{"compound": "surface step cyclo[CH(SiI3)CHCHCHCH]* → (Cp)* + SiI3* on the Si-terminated C54-TiSi2(111) surface", "method": "harmonic transition-state theory on rev-vdW-DF2", "remark": "this method missed its lab check on barriers; the surface itself rearranges; a lower path, on which other bonds change too, may exist", "log10 of the backward rate constant in s⁻¹ (300 °C, per site at unit coverages)": -2.0}
{"compound": "H loss from AlH(N(CH3)3)* to form Al(N(CH3)3)* + H* on IrAl(110) (Al/Ir-terminated)", "method": "harmonic transition-state theory on optB88-vdW//rev-vdW-DF2", "remark": "the same calculation in rev-vdW-DF2 missed its lab check on barriers", "log10 of the backward rate constant in s⁻¹ (300 °C, per site at unit coverages)": 9.4}
{"compound": "the reaction Ru(PF2)(PF3)* → Ru(PF3)* + PF2* on Ru(0001)", "method": "harmonic transition-state theory on r2SCAN+rVV10//rev-vdW-DF2", "remark": "the same calculation in rev-vdW-DF2 missed its lab check on barriers; a bond is so stretched that an adsorbate may be little more than its pieces; a ligand is bound by another atom than usual", "log10 of the backward rate constant in s⁻¹ (300 °C, per site at unit coverages)": 4.3}
{"compound": "Cl loss from Al(CH3)2Cl* to give Al(CH3)2* and Cl* on the Al-terminated (001) facet of θ-CuAl2 already covered by 21.9 Cu adatoms per nm²", "system": "1.46 nm² cell", "method": "harmonic transition-state theory on optB88-vdW//rev-vdW-DF2", "remark": "the same calculation in rev-vdW-DF2 missed its lab check on clean surfaces' barriers; the surface itself rearranges; the layer rearranges into a lower form than its reference; an adsorbed state may be short-lived; the layer has a lower arrangement that the search missed; the barrier may be too high, as the path starts above the reactants' lowest state; counts from the reactant's rearranged layer; the top may be too high, as its layer is in a higher form than the reactant's; the layer is metastable", "log10 of the backward rate constant in s⁻¹ (300 °C, per site at unit coverages)": 3.0}
{"compound": "the reaction Pt(CH3)3* → Pt(CH3)2* + CH3* on Si-terminated PtSi(011) (axes b < a < c)", "method": "harmonic transition-state theory on RPBE//rev-vdW-DF2", "remark": "a pose with a barely broken bond is lower; no saddle was found on the path", "log10 of the backward rate constant in s⁻¹ (300 °C, per site at unit coverages)": -2.4}
{"compound": "reaction cyclo[CH2CH2CH2CH2CH2CH2]* → cyclo[CH2CH2CH2CH2CH2CH]* + H* on Si-terminated TiSi(210) (axes b < c < a)", "method": "harmonic transition-state theory on RPBE//rev-vdW-DF2", "log10 of the backward rate constant in s⁻¹ (300 °C, per site at unit coverages)": 8.3, "log10 of the reaction probability per collision from the gas (300 °C)": -16.8}
{"compound": "elementary step CCCCC* → CCC* + C2* on CoAl(110) with mixed Al/Co termination", "method": "harmonic transition-state theory on r2SCAN+rVV10//rev-vdW-DF2", "remark": "the same calculation in rev-vdW-DF2 missed its lab check on barriers; the program warned about an electronic state; the energy of spin polarization is rev-vdW-DF2's; the slab's lower magnetic state isn't used", "log10 of the backward rate constant in s⁻¹ (300 °C, per site at unit coverages)": 1.6}
{"compound": "elementary step *AlH3(N(CH3)3) → *AlH3 + *N(CH3)3 on the (111) surface of iridium", "method": "harmonic transition-state theory on optB88-vdW//rev-vdW-DF2", "remark": "the same calculation in rev-vdW-DF2 missed its lab check on barriers; a bond is so stretched that an adsorbate may be little more than its pieces; it probably has a faster way to split; only an estimate, as no saddle converged", "log10 of the backward rate constant in s⁻¹ (300 °C, per site at unit coverages)": 1.2}
{"compound": "reaction RhCp(CO)2* + H* → Rh(CO)2* + CpH* on Rh(211)", "method": "harmonic transition-state theory on optB88-vdW//rev-vdW-DF2", "remark": "the same calculation in rev-vdW-DF2 missed its lab check on barriers; the saddle is only one stage's, and another may be higher; DFT didn't follow the whole path", "log10 of the backward rate constant in s⁻¹ (300 °C, per site at unit coverages)": 6.9}
{"compound": "Al(CH3)3Br* dissociation to Al(CH3)3* + Br* at the (110) surface of molybdenum", "method": "harmonic transition-state theory on RPBE//rev-vdW-DF2", "remark": "the path may rise further; only an estimate, as no saddle converged; further bonds break past the saddle", "log10 of the backward rate constant in s⁻¹ (300 °C, per site at unit coverages)": 7.0}
{"compound": "dissociation of surface-bound cyclo[CH(SiI3)CHCHCHCH] into cyclo[CH(SiI2)CHCHCHCH]* and I* on TaSi2(10-12) terminated by Si", "method": "harmonic transition-state theory on RPBE//rev-vdW-DF2", "remark": "the surface itself rearranges", "log10 of the backward rate constant in s⁻¹ (300 °C, per site at unit coverages)": -5.0}
{"compound": "the reaction Al(N(CH3)2)3* + RuCl4* → Al(N(CH3)2)3Cl* + RuCl3* on Al-terminated RuAl(100)", "method": "harmonic transition-state theory on optB88-vdW//rev-vdW-DF2", "remark": "the same calculation in rev-vdW-DF2 missed its lab check on barriers; a bond is so stretched that an adsorbate may be little more than its pieces; the barrier may be too low, as DFT didn't follow the whole path; only an estimate, as no saddle converged", "log10 of the backward rate constant in s⁻¹ (300 °C, per site at unit coverages)": 7.8}
{"compound": "H loss from adsorbed MoO2(NH)Cl to give MoO2NCl* and H* on β-Mo2N(001) with Mo/N termination", "method": "harmonic transition-state theory on r2SCAN+rVV10//rev-vdW-DF2", "remark": "the same calculation in rev-vdW-DF2 missed its lab check on barriers", "log10 of the backward rate constant in s⁻¹ (300 °C, per site at unit coverages)": 3.4}
{"compound": "reaction Ta(N(CH3)2)5* + H* → Ta(N(CH3)2)4* + HN(CH3)2* on Al-terminated Al3Ta(110)", "method": "harmonic transition-state theory on r2SCAN+rVV10//rev-vdW-DF2", "remark": "the same calculation in rev-vdW-DF2 missed its lab check on barriers; the saddle is only one stage's, and another may be higher; DFT didn't follow the whole path", "log10 of the backward rate constant in s⁻¹ (300 °C, per site at unit coverages)": -8.4}
{"compound": "the reaction Al(CH3)2ClI* → Al(CH3)2Cl* + I* on Al-terminated Al3Ti(110)", "method": "harmonic transition-state theory on r2SCAN+rVV10//rev-vdW-DF2", "remark": "the same calculation in rev-vdW-DF2 missed its lab check on barriers; an adsorbate has partly split", "log10 of the backward rate constant in s⁻¹ (300 °C, per site at unit coverages)": 7.4}
{"compound": "elementary step SiClI* → SiI* + Cl* on the Ni-terminated (100) surface of δ-Ni2Si (axes b < a < c)", "method": "harmonic transition-state theory on r2SCAN+rVV10//rev-vdW-DF2", "remark": "the same calculation in rev-vdW-DF2 missed its lab check on barriers; a bond is so stretched that an adsorbate may be little more than its pieces", "log10 of the backward rate constant in s⁻¹ (300 °C, per site at unit coverages)": 6.6}
{"compound": "reaction AlH2(Me-amd)* → AlH(Me-amd)* + H* on Al/Rh-terminated RhAl(110)", "system": "Me-amd: N,N'-dimethylacetamidinate", "method": "harmonic transition-state theory on optB88-vdW//rev-vdW-DF2", "remark": "the same calculation in rev-vdW-DF2 missed its lab check on barriers", "log10 of the backward rate constant in s⁻¹ (300 °C, per site at unit coverages)": 12.6, "log10 of the reaction probability per collision from the gas (300 °C)": 0.0}
{"compound": "reaction between adsorbed H2O and one oxygen adatom forming 2 surface-bound OH species on the (0001) face of cobalt", "method": "harmonic transition-state theory on optB88-vdW//rev-vdW-DF2", "remark": "the same calculation in rev-vdW-DF2 missed its lab check on barriers", "log10 of the backward rate constant in s⁻¹ (300 °C, per site at unit coverages)": 8.2}
{"compound": "formation of SiH3SiH2SiH2* and H* from Si3H8* on the Ni/Si-terminated NiSi(111) slab at an initial coverage of 2.6 Si* per nm²", "system": "1.16 nm² cell", "method": "harmonic transition-state theory on RPBE//rev-vdW-DF2", "log10 of the backward rate constant in s⁻¹ (300 °C, per site at unit coverages)": -1.2, "log10 of the reaction probability per collision from the gas (300 °C)": -14.1}
{"compound": "the reaction CH2C* → CHC* + H* on Si-terminated tetragonal WSi2(112)", "method": "harmonic transition-state theory on optB88-vdW//rev-vdW-DF2", "remark": "the same calculation in rev-vdW-DF2 missed its lab check on barriers", "log10 of the backward rate constant in s⁻¹ (300 °C, per site at unit coverages)": 1.5}
{"compound": "hexagonal MoSi2(10-11) surface reaction H2O(ad) + I(ad) → HI(ad) + OH(ad) (Si termination)", "method": "harmonic transition-state theory on rev-vdW-DF2", "remark": "this method missed its lab check on barriers", "log10 of the backward rate constant in s⁻¹ (300 °C, per site at unit coverages)": 10.1}
{"compound": "reaction tmeda* → CH3N(CH3)CH2CHN(CH3)CH3* + H* on Al/Ni-terminated NiAl(110)", "system": "tmeda: tetramethylethylenediamine", "method": "harmonic transition-state theory on RPBE//rev-vdW-DF2", "log10 of the backward rate constant in s⁻¹ (300 °C, per site at unit coverages)": 6.0, "log10 of the reaction probability per collision from the gas (300 °C)": -18.3}
{"compound": "conversion of adsorbed MoF5 and adsorbed SiCl3 into adsorbed MoF4 and adsorbed SiCl3F on Si-terminated Mo3Si(110)", "method": "harmonic transition-state theory on rev-vdW-DF2", "remark": "this method missed its lab check on barriers; a bond is so stretched that an adsorbate may be little more than its pieces; further bonds break past the saddle", "log10 of the backward rate constant in s⁻¹ (300 °C, per site at unit coverages)": 5.4}
{"compound": "the reaction CO* → C* + O* on Al/Sc-terminated Al3Sc(111)", "method": "harmonic transition-state theory on r2SCAN+rVV10//rev-vdW-DF2", "remark": "the same calculation in rev-vdW-DF2 missed its lab check on barriers; an adsorbed atom has sunk below the surface; no saddle, as the path falls straight to the products", "log10 of the backward rate constant in s⁻¹ (300 °C, per site at unit coverages)": -12.7}
{"compound": "the reaction WO(C2H4)Cl3* → WOCl3* + C2H4* on W(110)", "method": "harmonic transition-state theory on optB88-vdW//rev-vdW-DF2", "remark": "the same calculation in rev-vdW-DF2 missed its lab check on barriers; the barrier may be far too high, as the path may not begin at the reactant's lowest pose; only an estimate, as no saddle converged", "log10 of the backward rate constant in s⁻¹ (300 °C, per site at unit coverages)": -2.5}
{"compound": "SiCl2I2* → SiCl2I* + I* on Co/Si-terminated CoSi(100)", "method": "harmonic transition-state theory on optB88-vdW//rev-vdW-DF2", "remark": "the same calculation in rev-vdW-DF2 missed its lab check on barriers", "log10 of the backward rate constant in s⁻¹ (300 °C, per site at unit coverages)": -1.7, "log10 of the reaction probability per collision from the gas (300 °C)": 0.0}
{"compound": "reaction SiC* → C* + Si* on Si-terminated MnP-type RhSi(011) (axes b < a < c)", "method": "harmonic transition-state theory on RPBE//rev-vdW-DF2", "log10 of the backward rate constant in s⁻¹ (300 °C, per site at unit coverages)": 9.3}
{"compound": "reaction Ti(N(CH3)2)2Cl* + AlH(CH3)2Cl* → Ti(N(CH3)2)2(CH3)Cl* + AlH(CH3)Cl* on Al-terminated γ-TiAl(110)", "method": "harmonic transition-state theory on r2SCAN+rVV10//rev-vdW-DF2", "remark": "the same calculation in rev-vdW-DF2 missed its lab check on barriers; a lower path, on which other bonds change too, may exist; the barrier may be far too high, as the path may not begin at the reactant's lowest pose; the slab's lower magnetic state isn't used", "log10 of the backward rate constant in s⁻¹ (300 °C, per site at unit coverages)": -0.4}
{"compound": "the reaction Nb(CH3)3* → Nb(CH3)2* + CH3* on Si-terminated NbSi2(10-12)", "method": "harmonic transition-state theory on RPBE//rev-vdW-DF2", "remark": "a bond is so stretched that an adsorbate may be little more than its pieces; an earlier saddle may be higher; only an estimate, as no saddle converged", "log10 of the backward rate constant in s⁻¹ (300 °C, per site at unit coverages)": 5.9}